Calculated properties

crystal & space group & functional & remark & orientationally averaged effective hole mass (harmonic average) [mₑ] \\
\hline
Rb$_{2}$FCl & P4/mbm & revPBE+D3(BJ) & doubtful & 1.546 \\